| Compound | Symmetry | System | Method | Remark | Result |
|---|---|---|---|---|---|
| amorphous ternary oxide containing gallium and zinc in a mole ratio of 1 to 2 | - | Zn atom (bonded to 4 O; to 5 O without the defect; 2.21 Å from the defect) at an O vacancy (charge 0; the missing O was bonded to 1 Ga and 3 Zn; nearest metals Ga at 1.4 Å, Zn at 1.6 Å, Zn at 2.2 Å, Zn at 2.3 Å and Zn at 3.2 Å) | HSE06 on r²SCAN geometries | such values missed their lab check; a learned potential made the glass | zinc-67 quadrupolar coupling C_Q -29.8 MHz |
| the reaction HCHO* → HCO* + H* on Ru(0001) precovered with 1.9 chd per nm² | - | 1.59 nm² cell, chd: 1,3-cyclohexadiene | optB88-vdW//rev-vdW-DF2 | the same calculation in rev-vdW-DF2 missed its lab check on clean surfaces' barriers; the clean surface's cell may differ in width | difference in gas-referenced transition-state energy between the covered and clean surfaces (covered − clean) -0.15 eV |
| surface reaction SiH4_ads → SiH3_ads + H_ads on Mo(321) with 10.8 × 10¹⁴ cm⁻² of preadsorbed F | - | 1.11 nm² of surface per periodic cell | optB88-vdW//rev-vdW-DF2 | the same calculation in rev-vdW-DF2 missed its lab check on clean surfaces' barriers; the saddle has no imaginary mode on a rigid slab; the layer rearranges into a higher form than its reference, and a lower one may exist | apparent activation barrier, referenced to the gas-phase reactant -0.40 eV |
| hydroxylated α-cristobalite SiO2(101) (single silanols, 4.9 OH/nm²) | - | band of the rock of CH3 bonded to C (mixed with the rock of CH2 bonded to C and O; the 3rd highest in wavenumber of 3 such; one mode per cell) at the reacting site after the step O-H* + SiMe3(OEt) → O-SiMe2(OEt)* + CH4, cell covering 1.6 square nanometres | rev-vdW-DF2 | such values missed their lab check in r2SCAN+rVV10; the product may have lower forms | harmonic normal-mode frequency 796 cm^-1 |
| amorphous ternary oxide containing indium and gallium in a mole ratio of 3 to 1 | - | O atom (bonded to 2 In and 1 Ga at 1.82 to 2.23 Å), quenched structure 8, no defects | r²SCAN with semicore states | such values missed their lab check; a learned potential made the glass | ¹⁷O NMR quadrupolar coupling parameter C_Q 5.31 MHz |
| CHC(O)CC(O)O on the (100) surface of iridium | - | - | rev-vdW-DF2 | - | shortest adsorbate-to-substrate C–Ir bond distance 2.08 Å; shortest adsorbate-to-substrate O–Ir bond distance 2.10 Å; d(C–H) in the adsorbate 1.10 Å; longest C-C bond length in the adsorbate 1.53 Å; longest C–O bond in the adsorbed species 1.45 Å |
| gallium mononitride | - | Ca(Ga)–Be(Ga) pair, charge -1, spin 1/2, about C1 symmetry, nucleus: N with 1 Be at 1.80 Å, 2 Ga at 1.96 to 1.98 Å and 1 Ca at 2.25 Å, with the most spin | HSE06 | - | nitrogen-14 hyperfine interaction tensor eigenvalue closest to zero -5.78 MHz; ¹⁴N A-tensor eigenvalue of intermediate magnitude -6.25 MHz; A(¹⁴N) principal value (largest in magnitude) 104 MHz; core-polarization correction to the ¹⁴N Fermi-contact hyperfine coupling -37.4 MHz |
| monoclinic hafnium(IV) oxide | P21/c | Ir(Hf), charge +2, spin 3/2, about C1 symmetry, nucleus: Hf with 7 O at 2.03 to 2.23 Å, 3.21 Å from the atom with the most spin | r²SCAN on HSE06 geometries | hardly checked against measurements for such a metal; the ground state is unsure; the isotropic part lacks core polarization | ¹⁷⁷Hf isotropic hyperfine parameter a_iso 6.33 MHz; ¹⁷⁷Hf anisotropic hyperfine parameter b (A∥ = a + 2b) 0.90 MHz |
| Ti(NMe2)4 adsorbed on hydroxylated β-Ga2O3(010), with 5.8 terminal OH and 5.8 bridging OH per nm² | - | coverage 0.73 per nm², reacted: TiC8H25N4 (with H from the surface, on O) | RPBE-D3//r²SCAN+rVV10 | not checked against measurements; other products may be lower | adsorption energy of the reacted state relative to the gas-phase molecule (negative if exothermic) -1.50 eV |
| Br-passivated 2×1 Si(100) surface with each dimer atom capped by a single Br | - | one impact of a neutral 25 eV F atom, perpendicular incidence, path 0.93 Å from Br lying 2.1 Å above the top and 0.70 Å from Si lying at the top itself, slab temperature 0 K, depths referenced to the highest host atom, positive downward | r²SCAN molecular dynamics | one trajectory, not a mean | depth of the impinging particle after 26.1 fs of simulation time -2.07 Å; depth of the impinging particle after 30.4 fs of simulation time -1.74 Å; depth of the impinging particle after 44.7 fs of simulation time -0.61 Å; depth of the impinging particle after 68.4 fs of simulation time -0.39 Å; depth of the impinging particle after 160 fs of simulation time -1.13 Å; depth of the impinging particle after 363.5 fs of simulation time -0.94 Å |
| monoclinic zirconium(IV) oxide | P21/c | N(O)–F(O) pair, charge +1, spin 1/2, on the O site with 3 Zr at a mean 2.09 Å and the O site with 3 Zr at a mean 2.09 Å, about C1 symmetry, nucleus: Zr with 5 O at 2.05 to 2.22 Å, 1 N at 2.13 Å and 1 F at 2.35 Å, 2.13 Å from the atom with the most spin | PBEsol on HSE06 geometries | this charge is never the stable one | Voronoi spin population of the atom -0.004 electrons |
| titanium(IV) oxide | P42/mnm | rutile-type structure, uniaxial tension along [110], other stresses relaxed | r2SCAN | past the first instability in r2SCAN | transverse strain ε_[001] under an applied tensile strain of 1% -0.3 %; transverse strain ε_[001] under an applied tensile strain of 2.5% -0.8 %; transverse strain ε_[001] under an applied tensile strain of 5% -1.4 %; transverse strain ε_[001] under an applied tensile strain of 7.5% -1.9 %; transverse strain ε_[001] under an applied tensile strain of 10% -2.4 %; transverse strain ε_[001] under an applied tensile strain of 12.5% -2.7 % |
| reaction Ru(acac)3* → Ru(CH3C(O)CC(CH3)O)(acac)2* + H* on Al-terminated RuAl(100) precovered with 11.2 H per nm² | - | 1.61 nm² cell, acac: acetylacetonate | rev-vdW-DF2 | the barrier may be far too high, as the path may not begin at the reactant's lowest pose | length of the breaking C-H bond in the transition state 1.49 Å; imaginary frequency of the transition state (magnitude, rigid slab) 1065 cm^-1; total net Bader charge of the adsorbed species in the TS geometry -4.21 e; ΔZPE‡ (forward) -0.21 eV |
| initially unpassivated GaAs(110) with fluorine adsorbed to an areal density of 1.5 atoms/nm² | - | simulation cell with a 1.35 nm² cross-section parallel to the surface | r²SCAN+rVV10 | a rebuilt layer, which a real surface needn't reach; this method missed its lab check on level shifts | shift of the vacuum level from the unmodified surface, relative to the potential deep in the slab 0.27 eV |
| amorphous InGaZnO_x (In/Ga/Zn molar ratio 3/2/1) | - | Ga atom (bonded to 5 O; 3.01 Å from the defect) at interstitial H (charge -1; as a hydroxyl; nearest metals In at 2.6 Å, Zn at 2.6 Å, In at 2.7 Å, Ga at 2.8 Å and Ga at 3.0 Å) | HSE06 on r²SCAN geometries | such values missed their lab check; a learned potential made the glass; it may ionize in a larger cell; metals trap two of the electrons, and in HSE06 such forms are almost never as stable as charge +1 | ⁷¹Ga QCC (C_Q) -26.6 MHz |
| OH/H-terminated Si0.5Ge0.5(100) (OH on Si and H on Ge in each dimer, alternating sides of the row) | - | etch step (*GeH)(*Si)2Si(OH) + HF(g) + H2O(g) → (*Si)2SiF(OH) + *GeH2 + H2O(g) (HF breaking the Si-Ge dimer bond, with H2O as the proton's relay), reactant geometry at Si: r(Si–O) = 1.66, r(Si–Si) = 2.35 and 2.36, r(Si–Ge) = 2.47 Å, scissile bond 2.47 Å, A_cell = 1.22 nm² | r²SCAN+rVV10 | its k-points omit Γ, so the gap may be too wide; one random arrangement of the alloy | calculated E_g of the thin slab before reaction, surface states included 1.49 eV; calculated post-step slab gap (thin slab, incl. surface states, free of gaseous products) 1.57 eV |
| the first intermediate in the aqueous cleavage of the Si-O bond of Si(OH)F2-OH by water | - | 3 further explicit waters, in pure water, associative path; at this point: adduct | ωB97M-V/SMD//B3LYP-D4 | - | Wiberg bond index of the Si–O bond to the leaving group 0.73; q_IAO(central Si) 1.98 e; intrinsic atomic orbital (IAO) charge of the departing oxygen -0.92 e |
| vacancy on the Ga site near the interface of Al2SiO5 and GaN (0001) | - | GaN side of interface 1, 6.1 Å in, Ga-face GaN(0001) in contact with Al2SiO5, bonded to 4 N, E_F at VBM of GaN, against α-Ga | HSE06 | one site in one model; the defect moves or rebonds away from this site; not converged with the cell's size; a hybrid's energy for a metal is a doubtful reference; not checked against measurements | E^f (q = +3) 4.45 eV |
| gaseous ZnEt2(OMe2) | - | name: (dimethyl ether)diethylzinc | binary-encounter-Bethe (BEB) theory on Hartree-Fock orbitals with an ωB97M-V threshold | this method missed its lab check | maximum total electron-impact ionization cross section 21.5 Å² |
| SiH2Cl2 on AlN(0001) where each top Al atom carries either OH (three in four) or H2O (one in four) | - | non-dissociative adsorption, θ = 1.00 nm⁻² | r²SCAN+rVV10 | the slab has an unscreened polarization field; the surface is metastable, as it has a lower form; at best metastable, as a reacted form is lower in r2SCAN+rVV10; a bond of the surface opens | substrate deformation energy E_def,sub 2.63 eV; adsorbate deformation energy 3.21 eV; ΔE_int of the deformed adsorbate and slab -6.51 eV; change in nonlocal dispersion energy on adsorption -0.32 eV; change in zero-point energy upon adsorption 0.06 eV; highest normal-mode wavenumber of the adsorbate in the harmonic approximation 2134 cm^-1 |
| adsorbed MoO2Br2 on tetragonal MoSi2(112) (Si termination, 5.6 I/nm² preadsorbed) | - | 1.24 nm² of surface per periodic cell | RPBE//rev-vdW-DF2 | the search may have missed a lower arrangement of the layer; a rough estimate, and no saddle | energy required to push the molecule through the adsorbed layer, relative to the gas 2.29 eV |
| β-Si3N4(0001) terminated with 6.0 NH2/nm² and 6.0 NH/nm² | - | etch step (*N)2(*NH)SiF + HCl(g) → (*N)(*NH)SiClF + *NH (HCl breaking the Si-N back bond (to *N)), simulation cell with a 1.50 nm² cross-section parallel to the surface | rev-vdW-DF2//r²SCAN+rVV10 | not checked against measurements; a proton is already shared or passed in the adsorbed state | E_ads before reaction (negative = bound) -1.00 eV |
| amorphous InGaZnO_x (In/Ga/Zn molar ratio 10/1/1) | - | O atom (bonded to 4 In; 3.34 Å from the defect) at an O vacancy (charge 0; the missing O was bonded to 4 In; nearest metals In at 1.7 Å, In at 2.0 Å, In at 2.5 Å, In at 2.9 Å and Zn at 3.7 Å) | HSE06 on r²SCAN geometries | such values missed their lab check; a learned potential made the glass; the sign means little, as η is near 1 | ¹⁷O NMR quadrupolar coupling parameter C_Q 2.55 MHz |
| AlI3* on Al3Ta(110) (Al-terminated) with 5.7 I per nm² pre-adsorbed | - | 1.4 nm² of surface per periodic cell | r²SCAN+rVV10//rev-vdW-DF2 | the same calculation in rev-vdW-DF2 missed its lab check on clean surfaces; the layer rearranges into a higher form than its reference, and a lower one may exist; an adsorbed state may be short-lived | binding energy to the surface (negative if bound) -0.10 eV; ΔΔE_ads vs. clean surface (positive = weaker binding) 2.65 eV |